First-principles data

| formula | symmetry | functional | result |
|---|---|---|---|
| tetragonal Tl₄Sr₉H | I4/m | r²SCAN | product of resistivity and electron mean free path along the least favourable axis 47.8 ×10⁻¹⁶ Ω m² |
| monoclinic Tl₁₂PoS₅ | C2/m | r2SCAN+rVV10 | product of resistivity and electron mean free path along the least favourable axis 334 ×10⁻¹⁶ Ω m² |
| Pd3Bi4 | C2/m | r²SCAN | product of resistivity and electron mean free path along the least favourable axis 20.4 ×10⁻¹⁶ Ω m² |
| rhombohedral Al₈Zr₃Sc | R3m | r²SCAN | product of resistivity and electron mean free path along the least favourable axis 33.6 ×10⁻¹⁶ Ω m²; degree of spin polarization of the current -18 % |